We ran r2SCAN+rVV10//rev-vdW-DF2 on the surface reaction PtF2_ads → PtF_ads + F_ads on single-crystal Pt(111) (remark: the same calculation in rev-vdW-DF2 missed its lab check) and found that its forward barrier Ea,fwd, referenced to the adsorbed reactant is 0.45 eV.

We ran r2SCAN+rVV10//rev-vdW-DF2 on the reaction SiH4* → SiH3* + H* on Mo(321) precovered with 10.8 F per nm² (1.11 nm² cell) (remark: the same calculation in rev-vdW-DF2 missed its lab check on clean surfaces' barriers; the layer rearranges into a higher form than its reference, and a lower one may exist; an adsorbed state may be short-lived; it may split as it lands; the saddle has no imaginary mode on a rigid slab) and found that its forward barrier Ea,fwd, referenced to the adsorbed reactant is 0.20 eV.

When the reaction cyclo[CH(SiI2)CHCHCHCH]* → (Cp)* + SiI2* on Si/Ti-terminated C54-TiSi2(131) (axes a < b < c) is calculated with RPBE//rev-vdW-DF2, the forward barrier Ea,fwd, referenced to the adsorbed reactant is 0.63 eV.

When the reaction Ru(C2H5)Cp(CO)2* → Ru(C2H5)(CO)2* + (Cp)* on Ru(10-15) precovered with 8.9 O per nm² (periodic surface cell of 1.69 square nanometres) is calculated with optB88-vdW//rev-vdW-DF2 (remark: the same calculation in rev-vdW-DF2 missed its lab check on clean surfaces' barriers; the layer rearranges into a higher form than its reference, and a lower one may exist; the layer has a lower arrangement that the search missed; the search may have missed a lower arrangement of the layer; DFT didn't follow the whole path), the forward barrier Ea,fwd, referenced to the adsorbed reactant is 1.82 eV.

When Al(CH2CHCH2)(C2H5)2* → Al(CH2CHCH2)(C2H5)* + C2H5* on Al-terminated NiAl(100) is calculated with RPBE//rev-vdW-DF2, the forward barrier Ea,fwd, referenced to the adsorbed reactant is 0.49 eV and the apparent activation barrier, referenced to the gas-phase reactant is -0.73 eV.

We ran r2SCAN+rVV10//rev-vdW-DF2 on the reaction Ti(N(CH3)2)2* → Ti(CH3NCH2)(N(CH3)2)* + H* on Si/Ti-terminated Ti5Si3(0001) (remark: the same calculation in rev-vdW-DF2 missed its lab check; run without spin, with rev-vdW-DF2's change with spin added; the program warned about an electronic state) and found that its forward barrier Ea,fwd, referenced to the adsorbed reactant is 0.04 eV.

When the reaction SiH3Cl* → SiH2Cl* + H* on Si-terminated NiSi2(111) precovered with 9.5 Cl per nm² (1.15 nm² cell) is calculated with rev-vdW-DF2 (remark: this method missed its lab check on clean surfaces' barriers; the surface itself rearranges; the layer rearranges into a higher form than its reference, and a lower one may exist), the forward barrier Ea,fwd, referenced to the adsorbed reactant is 1.82 eV, the Ea,rev (from separately adsorbed products) is 1.13 eV and the apparent activation barrier, referenced to the gas-phase reactant is 1.57 eV.

We ran optB88-vdW//rev-vdW-DF2 on the reaction H2* → 2 H* on Si-terminated Mo5Si3(110) (remark: the same calculation in rev-vdW-DF2 missed its lab check; the path may rise further; probably too high; only an estimate, as no saddle converged) and found that its forward barrier Ea,fwd, referenced to the adsorbed reactant is 0.17 eV and its apparent activation barrier, referenced to the gas-phase reactant is 0.10 eV.

When the reaction AlCl3* → AlCl2* + Cl* on Al-terminated Al3Ti(110) precovered with 3.6 N(CH3)2 per nm² (1.4 nm² cell) is calculated with r2SCAN+rVV10//rev-vdW-DF2 (remark: the same calculation in rev-vdW-DF2 missed its lab check on clean surfaces' barriers; the barrier may be too high, as the path starts above the reactants' lowest state), the forward barrier Ea,fwd, referenced to the adsorbed reactant is 1.45 eV, the apparent activation barrier, referenced to the gas-phase reactant is -0.47 eV and the change in apparent activation energy relative to the clean surface, both measured from the gas phase is 1.38 eV.

When the decomposition of CH3CHCH2* to CH2CHCH2* + H* over Al/Rh-terminated RhAl(110) in the presence of coadsorbed Al(CH3) (5.9 nm⁻²) (periodic surface cell of 1.01 square nanometres) is calculated with RPBE//rev-vdW-DF2 (remark: the layer rearranges into a higher form than its reference, and a lower one may exist), the forward barrier Ea,fwd, referenced to the adsorbed reactant is 3.74 eV and the apparent activation barrier, referenced to the gas-phase reactant is 3.84 eV.

We ran RPBE//rev-vdW-DF2 on SiH3CH3(ads) → CH3(ads) + SiH3(ads) on CoSi(100) (Co/Si termination, Co precoverage 20.5 nm⁻²) (periodic surface cell of 1.17 square nanometres) (remark: a pose with a barely broken bond is lower; an adsorbed state may be short-lived; it may split as it lands; the path may rise further; only an estimate, as no saddle converged; further bonds break past the saddle) and found that its forward barrier Ea,fwd, referenced to the adsorbed reactant is 0.35 eV.

We ran RPBE//rev-vdW-DF2 on the reaction Al(N(CH3)2)(hfac)* → Al(hfac)* + N(CH3)2* on Al/Cu-terminated η2-CuAl(001) (axes b < c < a) (hfac: hexafluoroacetylacetonate) (remark: the saddle has no imaginary mode on a rigid slab) and found that its forward barrier Ea,fwd, referenced to the adsorbed reactant is 1.10 eV.

We ran RPBE//rev-vdW-DF2 on the reaction Mo(OH)Cl4* → MoCl4* + OH* on Mo/Si-terminated tetragonal MoSi2(110) and found that its forward barrier Ea,fwd, referenced to the adsorbed reactant is 0.65 eV.

When the reaction Cu(P(CH3)3)(acac)* → Cu(CH3C(O)CHC(CH2)O)(P(CH3)3)* + H* on Al-terminated θ-CuAl2(001) precovered with 5.5 CH3 per nm² (1.83 nm² cell, acac: acetylacetonate) is calculated with optB88-vdW//rev-vdW-DF2 (remark: the same calculation in rev-vdW-DF2 missed its lab check on clean surfaces' barriers; the surface itself rearranges; the layer rearranges into a higher form than its reference, and a lower one may exist; it may split as it lands), the forward barrier Ea,fwd, referenced to the adsorbed reactant is 1.58 eV.

We ran r2SCAN+rVV10//rev-vdW-DF2 on Si2H6* → 2 SiH3* over Si-terminated Mo3Si(110) bearing 3.7 N(CH3)2 per nm² (periodic surface cell of 1.35 square nanometres) (remark: the same calculation in rev-vdW-DF2 missed its lab check on clean surfaces' barriers; the layer rearranges into a higher form than its reference, and a lower one may exist; an adsorbate has partly split; an adsorbed state may be short-lived; the search may have missed a lower arrangement of the layer) and found that its forward barrier Ea,fwd, referenced to the adsorbed reactant is 0.28 eV.

When the reaction CH3CH2I* → CH3CHI* + H* on Rh(111) precovered with 2.5 Me-amd per nm² (1.57 nm² cell, Me-amd: N,N'-dimethylacetamidinate) is calculated with RPBE//rev-vdW-DF2 (remark: the barrier may be too high, as the path starts above the reactants' lowest state; the reactant is unbound in this method, so this means little), the forward barrier Ea,fwd, referenced to the adsorbed reactant is 1.84 eV.